DFT results

## NbMo3C2N2 [P3m1, No. 156], P substitutional on C (next to 6 Mo), sublattice concentration 1/8
PBE results
substitution energy: 0.32 eV

## La2OS2 [Pnma, No. 62], (010) surface, 4.1 Å thick
PBE results
mean distance to the nearest neighbour: 2.488 Å
distance between the film's outermost nuclei: 3.343 Å
shortest distance between two atoms: 2.272 Å

## ZrSiC2 [R3m, No. 160], neutral Zr on the Si site, 28-atom supercell, elemental reference states
SevenNet-l3i5 (machine-learned potential) results
formation energy: -1.13 eV

## Ag2CuAl intermetallic [P3m1, No. 156]
EAM (force field) results
shear modulus (Hill average): 33.62 GPa
Young's modulus (Hill average): 91.26 GPa
elastic constant C11: 166.0 GPa
elastic constant C12: 96.62 GPa
elastic constant C13: 72.89 GPa
elastic constant C33: 149.4 GPa

## Pb2Sn2S3O, nanosheet
PBE results
mean distance to the nearest neighbour: 2.436 Å
height between the outermost atoms: 2.901 Å
lattice constant a: 6.574 Å
lattice constant b: 6.965 Å
mean distance from O to its 4 nearest neighbours: 2.677 Å
mean distance from S to its 4 nearest neighbours: 2.783 Å

## cubic GaAs, (110) surface, 16.3 Å thick
PBE0@PBE results
electron affinity: 3.67 eV
expt.: electron affinity = 4.07 eV (single crystal, (110) face, photoelectric threshold minus gap)

## tetragonal Fe2B, Co substitutional on Fe, sublattice concentration 1/16
r2SCAN results
density of states within about 0.4 eV of the Fermi level: 0.483 states/eV per atom
spin polarisation near the Fermi level: -46.16 %
net spin moment of the cell: 35.92 μB
largest spin moment on one atom: 2.524 μB

## In3GaN4 [P3m1], neutral N vacancy (site 2 of 4), 32-atom cell, from the pure elements
PBE results
formation energy: 1.21 eV

## dhcp Al [P63/mmc], Pb substituting for Al (site 1 of 2), under +2% of biaxial strain in the (0001) plane, 1 in 36
PBEsol results
density of states within about 0.4 eV of the Fermi level: 0.414 states/eV per atom

## CoTi [Pm-3m], (110) surface, 8.3 Å film
PBEsol results
remark: doubtful
density of states within about 0.2 eV of the Fermi level: 0.858 states/eV per atom
spin polarisation near the Fermi level: 4.24 %
largest spin moment on one atom: 0.246 μB

## Mn2PAsS6 [Cm, No. 8], nanosheet, 1L
rev-vdW-DF2 results
magnetic moment: 0.40 μB per atom

## TiAl4 intermetallic [C2/m, No. 12], (100) surface, 10.9 Å thick
LDA results
work function: 4.52 eV

## Sr2CN2Cl2 [C2/m, No. 12], (010) surface, 8.5 Å thick
r²SCAN+D4 results
electron affinity: 1.21 eV

## BeBr2 (beryllium bromide) [P3121, No. 152], B substitutional on Be, sublattice concentration 1/9
PBE results
lattice constant a: 6.219 Å
lattice constant c: 7.120 Å
mean distance from the doped site to its 4 nearest neighbours: 2.308 Å
change in volume per atom: 1.512 %

## Al8Te4SeS3, sheet
r2SCAN results
remark: doubtful
electron affinity: 3.74 eV

## Nb4CN3 [Pm-3m, No. 221]
PET-OMat-S (machine-learned potential) results
volume: 11.2 Å³ per atom